ZrMo2SnS8 [P2/m], at 4 GPa
functional: GFN1-xTB (tight binding)
mean density of states in a window of roughly ±0.4 eV centred on E<sub>F</sub>: 0.426 states/eV per atom

Fe<sub>2</sub>Ba<sub>3</sub>GeO<sub>9</sub> [P-3m1]
functional: BLYP
remark: doubtful
mean density of states in a window of roughly ±0.4 eV centred on E<sub>F</sub>: 0.210 states/eV per atom

CaNi2Pd2In6 [Amm2]
functional: r2SCAN+rVV10
mean density of states in a window of roughly ±0.4 eV centred on E<sub>F</sub>: 0.401 states/eV per atom

ordered Sn<sub>1.5</sub>Si<sub>0.5</sub>Pb [P3m1], cell parameters taken from Sn<sub>3</sub>Ge<sub>2</sub>Si
functional: GGA-PBEsol
mean density of states in a window of roughly ±0.4 eV centred on E<sub>F</sub>: 0.195 states/eV per atom

MnGeTe<sub>3</sub> [R-3], antiferromagnetic order between adjacent (0001) planes
functional: r2SCAN+rVV10
mean density of states in a window of roughly ±0.4 eV centred on E<sub>F</sub>: 0.491 states/eV per atom
largest local spin magnetic moment μ<sub>spin</sub>: 3.852 μ_B

CuInO [R-3m]
functional: LDA (VWN)
remark: doubtful: the average over energy may be far from the value at the Fermi level itself, and can even change the other way
mean density of states in a window of roughly ±0.4 eV centred on E<sub>F</sub>: 0.247 states/eV per atom

Al<sub>3</sub>Cu<sub>3</sub>Ni<sub>3</sub>NbTi<sub>2</sub> [Imm2], under 20 GPa
functional: r²SCAN
mean density of states in a window of roughly ±0.4 eV centred on E<sub>F</sub>: 0.310 states/eV per atom

Fe<sub>2</sub>NbSr<sub>3</sub>Se<sub>9</sub> [P-3m1]
functional: optB86b-vdW
mean density of states in a window of roughly ±0.4 eV centred on E<sub>F</sub>: 0.722 states/eV per atom
spin polarisation near the Fermi level: -35.06 %
largest local spin magnetic moment μ<sub>spin</sub>: 2.545 μ_B